| Formula | Space group | System | Theory | Result |
|---|---|---|---|---|
| AlGaP2 | P-4m2 | -0.75% [110] uniaxial strain | GFN1-xTB (tight binding) | atomic volume 21.9 Å³ per atom |
| TaWS4 | P-6m2 | same cell size and shape as TaWSe4 | LDA+SOC | calculated band gap 0.00 eV |